{"compound": "monoclinic ZrO2", "space_group": "P21/c", "system": "interstitial H, charge 0, spin 1/2, about C1 symmetry, nucleus: Zr with 7 O at 2.13 to 2.26 Å and 1 H at 2.36 Å, with the most spin", "method": "HSE06", "remark": "hardly checked against measurements for such a metal; this charge is never the stable one; much of the isotropic part may be the PAW potential's error; the isotropic part is numerically unsure by about 3 MHz; the orbital term is left out, and may be large; the isotropic part lacks core polarization", "principal ⁹¹Zr hyperfine value (smallest in size) [MHz]": 39.1, "principal ⁹¹Zr hyperfine value (middle in size) [MHz]": 65.4, "principal ⁹¹Zr hyperfine value (largest in size) [MHz]": 79.8}